Computed values

YCuSe2 (space group P2/m) by r2SCAN → calculated band gap 1.1 eV